crystal	symmetry	case	method	result
MgCd2ZnS4	P3m1	uniaxial ε_[1-100] = +2%, ε⊥ = 0	BLYP	average electron effective mass 0.18 m_0
RuO2	P4_2/mnm	(001) in-plane biaxial strain of -2.4%	DFT-PBEsol	average DOS within approximately ±0.2 eV of the Fermi level 0.522 states/eV per atom; strain energy per atom 17.39 meV atom⁻¹; mean in-plane stress σ∥ (positive = tensile) -11.39 GPa
Ir3Ni3Cd8	C2/m	-	DFT-r2SCAN	calculated bandgap 0.00 eV
alpha-GeTe	R3m	+2.4% strain applied along the [0001] axis	SCAN	min. optical phonon freq. at Γ (imag. as negative) 92.22 1/cm